First-principles data

K2PbO3 (P63/mcm) was studied in r²SCAN, where its bulk modulus equals 69 GPa.
Ta2ZnGa2Al3 (P-4m2) was studied in r²SCAN, where its modulus of elasticity in shear equals 104 GPa and its elastic modulus equals 251 GPa.
Within anisotropic Eliashberg theory in r2SCAN, Ti4ZnGa5 (P4/m) (spin-orbit: if heavy) is found to have an anisotropic Migdal–Eliashberg critical temperature Tc (r²SCAN, SOC-corrected where applicable) of 0.0 K.
YAgIn2 (Cmcm) was studied in r²SCAN, where its crystal density equals 7.63 g/cm³, its energy relative to competing phases equals 24 meV/atom, its atomization energy per atom equals 3.39 eV/atom and its D(EF) equals 0.40 per eV per atom.